First-principles data

[the filling of voids (a learned potential's choice of filling)] TiOF2 [#183], element: K: potassium uptake in atoms per formula unit = 0.33
[DFT (PBE)] VMn2Rh [#225]: average volume per atom = 13 Å^3/atom
[r2SCAN+rVV10] Rb2ReBr6 [P-3m1]: average volume per atom = 31 Å^3/atom
[r2SCAN meta-GGA] B3As [#146]: net magnetic moment μ = 0.0 μB per atom
[DFT (PBE)] TiS2 [#12]: calculated lowest direct bandgap = 0.21 eV
[r2SCAN+rVV10] Bi2Se2S [Pnma]: density = 7.32 g/cc, energy relative to competing phases = 19 meV atom⁻¹, cohesive energy (E_coh) = 3.14 eV/atom
[r2SCAN+U+rVV10] WF5 [#15]: density = 5.88 g/cc, energy relative to competing phases = 56 meV atom⁻¹
[DFT (PBE)] Sr4Bi2O [#139]: density = 5.79 g/cc, energy relative to competing phases = -66 meV atom⁻¹, cohesive energy (E_coh) = 3.57 eV/atom